DFT results

Calculations on a free-standing 2.99 nm thick (0001) film of ruthenium (Ru) (P63/mmc, #194) (thickness: 14 atomic layers, adsorbate: O (ordered, top side only), coverage: 7.9 atoms/nm²) with RPBE on rescaled r²SCAN geometries (remark: a slightly lower magnetic state may exist) yield a density of states at the Fermi level (per atom of the conductor) of 0.981 states/(eV atom).
With RPBE on rescaled r²SCAN geometries, we obtain for a free-standing 1.06 nm diameter [010] nanowire of RhSi (Pnma) (20 atoms per repeat, as Rh10Si10) (remark: partly reconstructed from the ideal cut) a density of states at the Fermi level of 0.695 states/(eV atom).
Calculations on a free-standing 0.57 nm diameter [100] nanowire of dimolybdenum nitride (Mo2N) (I41/amd, #141) (9-atom Mo6N3 repeat unit) with RPBE on rescaled r²SCAN geometries (remark: partly reconstructed from the ideal cut) yield a density of states at the Fermi level (broadened, with the Fermi level inside its gap) of 0.0679 states/(eV atom).
Calculations on a free-standing 1.15 nm diameter [110] nanowire of NiAl (Pm-3m) (36 atoms per repeat, as Al18Ni18) with DFT (r2SCAN) (remark: magnetic here, unlike the bulk, perhaps spuriously; functionals differ widely on its moments; its moments gain little, and may vanish with more k-points) yield a density of states at the Fermi level of 0.611 states/(eV atom).